At the PBEsol level, the band of the Si-O stretch of OH bonded to Si (mixed with the bend of OH bonded to Si; motion of the slab's own bonds; 6 modes per cell) at the reacting site after the step O-SiMe3* + [AlMe2(OiPr)]2 → O-Al2Me3(OiPr)2* + SiMe4 (earlier: SiMe3(NMe2) binds at O-H and loses NMe2 as HNMe2) on (101) surface of α-cristobalite SiO2 with 4.9 Q³ silanols/nm² (1.6 nm² surface cell) (remark: the product may have lower forms) shows an average length of the stretching bonds of 1.638 Å.